First-principles data

At the RPA, on RPBE's structures level, the (010) surface of NiAuSb4 (P21/c) (sites: 1) shows a ΔE_Cl* (RPA) of -0.29 eV.

According to RPA, on RPBE's structures, the (11-20) surface of Ti3NbAl2 (P-3m1) (sites: 1) has a ΔE_Cl* (RPA) of -2.73 eV, an OH adsorption energy (RPA) of -2.45 eV and an atomic chlorine adsorption energy minus OH adsorption energy within the random-phase approximation (RPA) of -0.28 eV.